Computed values

[r²SCAN] P impurity at the fcc Cu Σ9[1-10](111)/(-1-15) asymmetric tilt grain boundary, solute on the Cu site 2.4 Å away from the interface plane, boundary area of 1.00 nm² per solute atom (remark: this method missed its lab check): impurity segregation energy with respect to the substitutional position in bulk Cu (negative = attractive) = -0.35 eV
[RPBE] Ge segregant at the O-terminated Cu(111)/SiO2(0001) coincidence interface (SiO2 as α-quartz), 1 solute per 0.66 nm², 4:1 surface unit cell match, twist angle 0°, SiO2 strain 2.8% and 2.8% (remark: not checked against measurements; an idealized interface, with no sites tried inside the SiO2): min E_seg vs. substitutional solute in bulk Cu (E_seg < 0: segregation favored) = -0.39 eV
[RPBE] Nb segregant at the Ti-terminated Cu(111)/TiN(111) coincidence interface, 1 solute per 0.66 nm², 4:3 surface unit cell match, twist angle 30°, TiN strain -2.4% and -2.4% (remark: not checked against measurements; an idealized interface, with no sites tried inside the TiN): min E_seg vs. substitutional solute in bulk Cu (E_seg < 0: segregation favored) = -0.62 eV
[r²SCAN] Mo solute at the CSL-matched Cu(111)‖Ru(0001) interface, on the most compressed Cu site, 1 solute/0.72 nm², 13:12 surface cells, twisted by 16.1°, Ru strained by -2.7% and -2.7% in plane (remark: not checked against measurements; an idealized interface, with no sites tried inside the Ru): impurity segregation energy with respect to the substitutional position in bulk Cu (negative = attractive) = -0.17 eV
[RPBE+D4] interfacial Si in a coherent heterostructure of Cu(111) and two h-BN layers, 1 solute per 0.66 nm², 1:1 surface unit cell match, twist angle 0°, BN strain 0.7% and 0.7% (remark: not checked against measurements; an idealized interface, with no sites tried inside the BN): min E_seg vs. substitutional solute in bulk Cu (E_seg < 0: segregation favored) = -0.31 eV
[r²SCAN] Mn at the coincidence interface of Cu(111) with Ta-terminated rock-salt TaN(111), substituting for Cu 1.2 Å from the interface plane, one solute atom per 0.72 nm², matched at 13:9 surface cells, rotated by 13.9°, TaN strained by -2.3% and -2.3% (remark: not checked against measurements; an idealized interface, with no sites tried inside the TaN; the partner has distorted): impurity segregation energy with respect to the substitutional position in bulk Cu (negative = attractive) = -0.08 eV